{"compound": "tetragonal WAu8", "space_group": "I4/mmm, no. 139", "method": "MACE-MPA-0 (machine-learned potential)", "remark": "doubtful: it relaxed to a cell whose proportions differ from the given one's by over 8%", "polycrystalline shear modulus in the Voigt-Reuss-Hill approximation [GPa]": 27.04, "isotropic Young's modulus in the Voigt–Reuss–Hill (VRH) scheme [GPa]": 76.27, "c11 [GPa]": 169.6, "c12 [GPa]": 122.1, "c13 [GPa]": 131.2, "c33 [GPa]": 166.0}
{"compound": "monoclinic Ni7Cu3", "space_group": "C2/m, no. 12", "method": "r2SCAN meta-GGA", "remark": "doubtful: it includes the strain energy of another functional's geometry", "formation energy from the elements [eV per atom]": 0.05}